one Mn adatom on the Ta(110) surface biaxially compressed by 3% by r2SCAN+rVV10 => distance to the closest Ta atom at the transition state for the easiest surface hop 2.66 angstrom, vertical distance above the clean surface's outermost atom at the saddle of the minimum-barrier hop 2.17 angstrom, Bader charge at the saddle point for the most favorable hop 0.12 e, adatom spin moment magnitude (Hirshfeld) at the lowest-barrier hopping saddle point 4.49 μ_B